DFT results

Task: estimate the HSE06 result for a (100)-oriented surface of orthorhombic potassium tetrafluorocuprate(II) [Cmce] (F termination above K, from the bulk band edges).
Answer: ionization energy 6.05 eV